Q: What does LDA give for AlB₅N₆ in Amm2, #38?
A: The average electron effective mass is 0.62 mₑ.

Task: estimate the PBEsol result for CaCu5 in F-43m.
Answer: calculated bandgap energy 0.0 eV